{"formula": "zinc-blende cadmium telluride", "sg": "F-43m, No. 216", "case": "Zr-for-Cd substitution (Zr_Cd), charge +2, atom: Cd with 4 Te at 2.81 to 2.98 Å, 4.7 Å from the defect", "xc": "DFT-r2SCAN", "Bader charge of Cd (ground state) [e]": 0.60, "change in the Bader charge of Cd (from the perfect crystal) [e]": 0.00}
{"formula": "Sn diffusion along the (10-12)[1-210] symmetric tilt grain boundary in hcp Ru", "xc": "DFT-r2SCAN", "remark": "this method missed its lab check", "energy of the substitutional Sn above the most stable state of Sn there [eV]": 0.00, "energy of the pair of substitutional Sn and a vacancy on Ru sites above the most stable state of Sn there [eV]": 0.90}
{"formula": "gas-phase RuHCl(CO)3···AlH3 adduct formed prior to ligand exchange to RuH2(CO)3 and AlH2Cl", "case": "2S+1 = 1", "xc": "ωB97M-V//ωB97X-D3(BJ)", "remark": "not checked against measurements", "enthalpy at 298 K relative to the separated reactants [kJ/mol]": -156.3}
{"formula": "adsorbed zinc cluster of 2 atoms on clean InP(110)", "case": "most stable horizontal arrangement", "xc": "r²SCAN+rVV10", "shortest Zn-Zn distance within the cluster [Å]": 2.90, "shortest distance to a surface P atom [Å]": 2.46, "net Bader charge on the cluster [e]": 0.41, "net Hirshfeld spin moment on the cluster [μB]": 0.0, "adhesion energy against the free cluster frozen in this shape (positive if bound) [eV]": 1.99}
{"formula": "In_Ru substitutional defect in amorphous Ru37Ta37N26", "case": "averaged over sites", "xc": "RPBE on r²SCAN geometries", "remark": "not checked against measurements; a learned potential made the glass; only 2 sites gave a value", "substitution energy (against bulk In and bulk Ru) [eV]": 0.94}
{"formula": "gas-phase dissociation Sc(SMe)3 → Sc(SMe)2 + SMe", "xc": "ωB97M-V//ωB97X-D3(BJ)", "remark": "not checked against measurements", "bond dissociation energy at 0 K [eV]": 3.71}
{"formula": "Ta", "sg": "Im-3m", "case": "Ru on Ta's site at the 1/2⟨111⟩ 71° mixed dislocation, Burgers vector 1/2⟨111⟩, line along ⟨111⟩, glide plane (110), one defect per 8.5 Å of line", "xc": "DFT-PBEsol", "remark": "the same calculation in r2SCAN missed its lab check", "binding energy to the dislocation (positive if they attract) [eV]": 0.29}
{"formula": "amorphous 1:3:6 indium-gallium-zinc oxide", "case": "Zn atom (bonded to 3 O and 1 H; to 4 O without the defect; 1.85 Å from the defect) at interstitial H (charge -1; as H on metal; nearest metals Zn at 1.6 Å, Zn at 1.8 Å, Ga at 2.5 Å, Zn at 3.1 Å and In at 3.2 Å)", "xc": "LAK on r²SCAN geometries", "remark": "such values missed their lab check; a learned potential made the glass; usually not the lowest form at this charge", "quadrupole coupling C_Q of ⁶⁷Zn [MHz]": 24.7}
{"formula": "copper", "sg": "Fm-3m, No. 225", "case": "ordered alloy with Nb on 1 of 16 Cu sites, charge-neutral Cu15Nb supercell (Im-3m) under uniaxial tensile stress along [110]", "xc": "RPBE", "true tensile stress (at 10% tensile strain) [GPa]": 2.75}
{"formula": "amorphous In-Ga-Zn oxide (In:Ga:Zn = 2:1:3)", "case": "O atom (of a hydroxyl; neighbours Zn at 2.02 Å (which has 5 O), In at 2.17 Å (6 O), Zn at 2.18 Å (5 O); H at 0.981 Å; 0.98 Å from the defect) at interstitial H (charge +1; as a hydroxyl; nearest metals Zn at 2.4 Å, Ga at 2.4 Å, In at 2.4 Å, Zn at 2.6 Å and In at 2.7 Å), 1 eV broadening, energy scale calibrated to ZnO's measured peak", "xc": "r²SCAN with half a core hole", "remark": "not checked against measurements; a learned potential made the glass; includes a lasting rearrangement of the glass", "peak cross-section of the O K-edge absorption (1st of 2 peaks) [Mb]": 1.30, "peak cross-section of the O K-edge absorption (2nd of 2 peaks) [Mb]": 1.47}
{"formula": "rutile TiO2 with 1 Ga for Ti and 1 Sb for Ti in 16 formula units", "case": "lowest arrangement found, stress-free, space group Fmm2, the ideal rutile cell's axes a ≤ b", "xc": "DFT (LDA)", "remark": "the same calculation in r2SCAN+rVV10 missed its lab check; the cell is polar, so this may be a frozen ferroelectric's response; undoped rutile TiO2 comes out much too soft", "soft-mode frequency along a [cm-1]": 63, "soft-mode frequency along b [cm-1]": 63, "soft-mode frequency along c [cm-1]": 77, "soft-mode share of the ionic permittivity along a": 0.23, "soft-mode share of the ionic permittivity along b": 0.23, "soft-mode share of the ionic permittivity along c": 0.32}
{"formula": "thermal ALD of CuAl2 on Al-terminated θ-CuAl2(001) from Cu(hfac)(vtms), then Al(CH3)2Cl, then H2", "case": "doses: 10 Pa for 2 s then 100 Pa for 10 s then 100 Pa for 10 s, with 5 s purges, hfac: hexafluoroacetylacetonate, vtms: vinyltrimethylsilane, SiC5H12", "xc": "a mean-field microkinetic model on optB88-vdW//rev-vdW-DF2 (worse than guessing on published processes)", "remark": "this model missed its lab check; the model has no sink for the precursor's carbon, so any that stays limits growth; saturation is unsure, as dense layers rebuild the surface; no growth of CuAl2, with solid C favoured; that may be false, as this functional puts deposition too far uphill", "net Al growth per cycle (300 °C) [atoms/nm²]": -0.050, "net Cu growth per cycle (300 °C) [atoms/nm²]": 0.00}
{"formula": "zinc-blende GaSb", "sg": "F-43m", "case": "interstitial H, charge +1, C3v symmetry, local vibrational mode: the highest of 2, mainly a stretch of Sb-H", "xc": "DFT-r2SCAN", "share of the mode's kinetic energy (on the defect's H)": 1, "angle of the motion from a ⟨111⟩ direction (for the defect's H) [degrees]": 0}
{"formula": "Si–N scission reaction between F⁻ and a water-solvated silicon nitride cluster (Si(OH)3-NHSiH3)", "case": "with 6 extra explicit water molecules and 1 M etchant, via an associative route", "xc": "PBE0-D3(BJ)/SMD//B3LYP-D4", "remark": "this method missed its lab check", "Gibbs energy of the product complex relative to the separated reactants (25 °C) [kJ/mol]": -18.2}
{"formula": "amorphous In-Ga-Zn oxide (In:Ga:Zn = 3:2:1)", "case": "O atom (bonded to 2 In and 2 Ga; 2.94 Å from the defect) at an O vacancy (charge 0; the missing O was bonded to 1 In, 1 Ga and 1 Zn; nearest metals Zn at 2.1 Å, In at 2.3 Å, Ga at 2.5 Å, Ga at 2.6 Å and Zn at 3.2 Å)", "xc": "HSE06 on r²SCAN geometries", "remark": "such values missed their lab check; a learned potential made the glass", "quadrupole coupling C_Q of ¹⁷O [MHz]": 4.03}
{"formula": "In (single atom) / free-standing pristine 1L 1H-WSe2", "xc": "rev-vdW-DF2 on r²SCAN+rVV10 geometries", "remark": "the same calculation in r2SCAN+rVV10 missed its lab check", "binding energy (at its deepest site, against the free atom, positive if bound) [eV]": 0.93}